Calculated properties

[Co(C3H4N2)3(H2O)3]²⁺(aq), octahedral, quartet, ligand bound by 3 ring N, protonated at ring N ×3; ligand, in any protonation state: imidazole by B3LYP-D4/C-PCM with no outer waters → shortest bond length from Co to the ligand's ring N 2.087 Å, longest bond length from Co to the ligand's ring N 2.095 Å, shortest bond length from Co to water 2.219 Å, longest bond length from Co to water 2.228 Å
polar Pca2₁ Hf0.25Zr0.75O2 containing Al on 12.5% of cation sites together with compensating O-site vacancies on 3.12% of O sites, cell and ions relaxed to zero stress, single Zr21Hf7Al4O62 SQS cell, single-domain state, 1 along the long axis, 3 along P measured from the fluorite phase by r2SCAN+rVV10 (remark: not checked against measurements; a more distorted form of the stress-free polar phase is lower) → piezoelectric constant d31 -5.7 pm/V, piezoelectric constant d32 -2.5 pm/V, piezoelectric constant d15 -2.9 pm/V, piezoelectric constant d24 6.8 pm/V